Simulation summary

- Nb2AcK3O8 [P-3m1]: r²SCAN electron DOS effective mass 0.58 m₀, effective DOS N_c (T = 300 K) 1.1e+19 cm⁻³, energy of the next conduction band above the lowest one 0.32 eV, hole effective mass m_p* 7.6 m₀, hole density-of-states effective mass 13 m₀, valence-band effective DOS at 300 K 1.2e+21 cm⁻³
- CsCaInS3 [Cmcm]: r²SCAN+rVV10 electron DOS effective mass 0.40 m₀, effective DOS N_c (T = 300 K) 6.4e+18 cm⁻³, energy of the next conduction band above the lowest one 0.52 eV, hole effective mass m_p* 1.6 m₀, hole density-of-states effective mass 3.7 m₀, valence-band effective DOS at 300 K 1.8e+20 cm⁻³
- RbKHfO3 [C2/c]: r²SCAN electron DOS effective mass 0.47 m₀, effective DOS N_c (T = 300 K) 8.1e+18 cm⁻³, energy of the next conduction band above the lowest one 1.77 eV, hole effective mass m_p* 3.6 m₀, hole density-of-states effective mass 5.8 m₀, valence-band effective DOS at 300 K 3.5e+20 cm⁻³
- Al2Rb2P2O [C2/m]: r²SCAN electron DOS effective mass 0.62 m₀, effective DOS N_c (T = 300 K) 1.2e+19 cm⁻³, energy of the next conduction band above the lowest one 0.66 eV, hole effective mass m_p* 0.81 m₀, hole density-of-states effective mass 5.1 m₀, valence-band effective DOS at 300 K 2.9e+20 cm⁻³
- TiKCs2Br6 [Immm]: r²SCAN+U+rVV10 electron DOS effective mass 2.2 m₀, effective DOS N_c (T = 300 K) 8.3e+19 cm⁻³, energy difference from the first conduction band to the next with the same spin 0.05 eV, ΔE from CBM to opposite-spin CBM 0.66 eV, hole effective mass m_p* 5.1 m₀, hole density-of-states effective mass 2.7 m₀
- C14H10Cl2N2 [P21/c]: r²SCAN+rVV10 electron DOS effective mass 6.6 m₀, effective DOS N_c (T = 300 K) 4.2e+20 cm⁻³, energy of the next conduction band above the lowest one 0.00 eV, hole effective mass m_p* 7.6 m₀, hole density-of-states effective mass 5.8 m₀, valence-band effective DOS at 300 K 3.5e+20 cm⁻³
- SrB2F8 [C2/m]: r²SCAN electron DOS effective mass 0.75 m₀, effective DOS N_c (T = 300 K) 1.6e+19 cm⁻³, energy of the next conduction band above the lowest one 0.99 eV, hole effective mass m_p* 9.8 m₀, hole density-of-states effective mass 16 m₀, valence-band effective DOS at 300 K 1.6e+21 cm⁻³
- CuPdO2 [Pmna]: r²SCAN electron DOS effective mass 6.2 m₀, effective DOS N_c (T = 300 K) 3.9e+20 cm⁻³, energy difference from the first conduction band to the next with the same spin 0.00 eV, hole effective mass m_p* 2.1 m₀, hole density-of-states effective mass 6.1 m₀, valence-band effective DOS at 300 K 3.8e+20 cm⁻³